First-principles data

Task: estimate the r²SCAN+rVV10 result for Bi2CrSbS6 (space group P21/m) (remark: the magnetic order is undecided).
Answer: maximum local magnetic moment 2.78 Bohr magnetons, magnetisation μ0M 0.15 T and energy by which FM order is favored over the best competing order 0.0 meV per magnetic atom

Task: estimate the DFT-r2SCAN result for BeB12N2 (space group R-3m).
Answer: compression modulus 248 GPa

Task: estimate the DFT-r2SCAN result for Sn3Mn8Nb4Ge (space group Pm-3m, cubic).
Answer: compression modulus 117 GPa

Task: estimate the DFT-r2SCAN result for Co3Mn2 (space group R-3m, rhombohedral).
Answer: total magnetic moment per atom 2.50 Bohr magnetons per atom

Task: estimate the DFT-r2SCAN result for SrRu2S5 (space group C2/m).
Answer: ΔEf -0.79 eV per atom

Task: estimate the DFT-r2SCAN result for TiCrSrO6 (space group P-1, triclinic).
Answer: average volume per atom 13.4 Å^3/atom

Task: estimate the r²SCAN+rVV10 result for SbSe2 (space group C2/m) (no spin).
Answer: average volume per atom 28.4 Å^3/atom

Task: estimate the DFT-r2SCAN result for NbCoSr3N4 (space group P-1, triclinic).
Answer: crystal density 4.79 g/cm3, decomposition energy (negative if stable) 53 meV atom⁻¹, crystal binding energy relative to isolated atoms 4.97 eV per atom and electronic DOS g(EF) 0.06 per eV per atom